Computed values

formula & space group & system & theory & remark & migration energy E$_{m}$ along [001] excluding zero-point energy [eV] & energy barrier for [001] diffusion with zero-point vibrational energy from r2SCAN [eV] \\
\hline
MoSi2 & I4/mmm & P migration by the interstitial mechanism, on the way P takes a site of Si and pushes that atom out & r2SCAN+rVV10 on rescaled r2SCAN geometries & not checked against measurements & 1.34 & 1.32 \\